{"compound": "AsGa4In2N5", "space_group": "P3", "system": "point defect Vac_In⁰ (4-fold site), 36-atom supercell", "method": "MS0", "cell spin magnetic moment [μB]": 3, "largest local magnetic moment (spin contribution) [μB]": 0.516}
{"compound": "AlGe2Ni9", "space_group": "P4/mmm", "system": "point defect Al_Ge⁰, 48-atom supercell", "method": "r2SCAN", "remark": "doubtful: two programs disagree under PBEsol", "cell spin magnetic moment [μB]": 6.678}
{"compound": "CoPt3", "space_group": "Pm-3m", "system": "point defect Hf_Pt, substituted fraction x = 1/24", "method": "r²SCAN+rVV10", "remark": "doubtful", "cell spin magnetic moment [μB]": 22.48}
{"compound": "beta-Al2O5Ti", "system": "point defect W_Ti, substituted fraction x = 1/6", "method": "r2SCAN", "cell spin magnetic moment [μB]": 2}
{"compound": "BaFS", "space_group": "C2/m", "system": "point defect Cs_Ba, substituted fraction x = 1/8", "method": "PBEsol", "cell spin magnetic moment [μB]": 1, "largest local magnetic moment (spin contribution) [μB]": 0.097}
{"compound": "B-Nb2O5", "system": "point defect Fe_Nb, substituted fraction x = 1/8", "method": "r²SCAN+rVV10", "cell spin magnetic moment [μB]": 3, "largest local magnetic moment (spin contribution) [μB]": 1.972}
{"compound": "AlO4V", "space_group": "F-43m", "system": "point defect Ge_Al, substituted fraction x = 1/8", "method": "vdW-DF", "cell spin magnetic moment [μB]": 1, "largest local magnetic moment (spin contribution) [μB]": 0.208}
{"compound": "Pt2Ti3Zn", "space_group": "Pmma", "system": "vanadium on the Ti site (next to 4 Pt, 4 Ti and 4 Zn), substituted fraction x = 1/12", "method": "HSE06", "remark": "doubtful", "cell spin magnetic moment [μB]": 9.857}
{"compound": "ordered InSe0.75S0.25", "space_group": "P63mc", "system": "point defect As_S, substituted fraction x = 1/6", "method": "LDA", "remark": "doubtful", "cell spin magnetic moment [μB]": 0.000, "largest local magnetic moment (spin contribution) [μB]": 0.000}
{"compound": "ordered Ga0.5Al0.5Te", "space_group": "P-6m2", "system": "point defect Zn_Ga, substituted fraction x = 1/8", "method": "r²SCAN+D3(BJ)", "remark": "doubtful: the moment doesn't fit the electron count, so bands are partly filled on this k-mesh", "cell spin magnetic moment [μB]": 0.556, "largest local magnetic moment (spin contribution) [μB]": 0.028}
{"compound": "MgSe2", "space_group": "Pnnm", "system": "point defect Vac_Mg⁰, 24-atom supercell", "method": "PBEsol", "remark": "doubtful: the moment doesn't fit the electron count, so bands are partly filled on this k-mesh", "cell spin magnetic moment [μB]": 0.546, "largest local magnetic moment (spin contribution) [μB]": 0.053}
{"compound": "wurtzite OZn", "space_group": "P63mc", "system": "point defect Pd_Zn, substituted fraction x = 1/18", "method": "r2SCAN", "cell spin magnetic moment [μB]": 2, "largest local magnetic moment (spin contribution) [μB]": 1.150}
{"compound": "K2S4SrTh", "space_group": "P2/m", "system": "point defect Vac_K⁰ (site 1 of 2), 48-atom supercell", "method": "LDA", "remark": "doubtful", "cell spin magnetic moment [μB]": 0.346, "largest local magnetic moment (spin contribution) [μB]": 0.059}
{"compound": "CaCuO4Pt", "space_group": "Imma", "system": "point defect Sb_Cu, substituted fraction x = 1/4", "method": "PBEsol", "remark": "doubtful: the moment doesn't fit the electron count, so bands are partly filled on this k-mesh", "cell spin magnetic moment [μB]": 1.506, "largest local magnetic moment (spin contribution) [μB]": 0.518}
{"compound": "6H-SZn", "system": "point defect Vac_Zn⁰ (site 1 of 3), 36-atom supercell", "method": "LDA", "remark": "doubtful", "cell spin magnetic moment [μB]": 0.000}
{"compound": "CaMg2MnSe4", "space_group": "Fmmm", "system": "point defect Vac_Ca⁰, 32-atom supercell", "method": "MS0", "cell spin magnetic moment [μB]": 0.000, "largest local magnetic moment (spin contribution) [μB]": 4.384}
{"compound": "NbO10VW2", "space_group": "P4mm", "system": "point defect Va_O⁰ (next to 1 V), 28-atom supercell", "method": "r²SCAN+D3(BJ)", "cell spin magnetic moment [μB]": 2, "largest local magnetic moment (spin contribution) [μB]": 1.501}
{"compound": "CsFeMo2O8", "space_group": "P-3", "system": "neutral Cu interstitial, 36-atom cell", "method": "AM05", "remark": "not the ground state", "cell spin magnetic moment [μB]": 14, "largest local magnetic moment (spin contribution) [μB]": 3.861}
{"compound": "Al3AsIn4P6", "space_group": "R3m", "system": "point defect Vac_In⁰ (site 2 of 4), 42-atom supercell", "method": "PBEsol+D3(BJ)", "remark": "doubtful", "cell spin magnetic moment [μB]": 0.001, "largest local magnetic moment (spin contribution) [μB]": 0.000}
{"compound": "Fr2ScInBr6", "space_group": "Fm-3m", "system": "Pb substituting for In, 1 in 4", "method": "r2SCAN", "cell spin magnetic moment [μB]": 1.002, "largest local magnetic moment (spin contribution) [μB]": 0.188}
{"compound": "Hf2Zr2S5Se3", "space_group": "P3m1", "system": "As substituting for S (site 5 of 5), 1 in 15", "method": "r²SCAN+D3(BJ)-ATM", "cell spin magnetic moment [μB]": 1, "largest local magnetic moment (spin contribution) [μB]": 0.396}
{"compound": "Br2CdCl2Rb2", "space_group": "I4/mmm", "system": "point defect Cu_i⁰, 35-atom supercell", "method": "N12", "remark": "doubtful", "cell spin magnetic moment [μB]": 0.001, "largest local magnetic moment (spin contribution) [μB]": 0.000}
{"compound": "Hf2S2Se4Sn", "space_group": "P3m1", "system": "point defect As_Se (site 2 of 4), substituted fraction x = 1/16", "method": "PBEsol", "remark": "doubtful: the moment doesn't fit the electron count, so bands are partly filled on this k-mesh", "cell spin magnetic moment [μB]": 0.510, "largest local magnetic moment (spin contribution) [μB]": 0.172}
{"compound": "BaSrSn2Se4", "space_group": "P2/m", "system": "Ag substituting for Sn (site 1 of 2), 1 in 8", "method": "WC", "remark": "doubtful", "cell spin magnetic moment [μB]": 0.405, "largest local magnetic moment (spin contribution) [μB]": 0.035}